First-principles data

* orthorhombic RbBaBi [Pnma]: r²SCAN+rVV10 computed band gap 0.7 eV
* monoclinic K3Au3Bi2 [C2/m]: HSE06 hybrid DFT computed band gap 1.2 eV
* tetragonal Ta2NiOs [P4/nmm]: DFT (PBE) computed band gap 0.0 eV
* rhombohedral CaICl [R-3m]: HSE06 hybrid DFT computed band gap 5.1 eV
* monoclinic Fe3O2F5 [C2]: r²SCAN+U computed band gap 2.8 eV
* LiAlS2 [I-42d]: PBE0 computed band gap 5.3 eV
* monoclinic TaOI2 [C2/m]: HSE06+D3 computed band gap 1.7 eV
* tetragonal La3As2O7Br [P42/mnm]: r2SCAN meta-GGA computed band gap 3.5 eV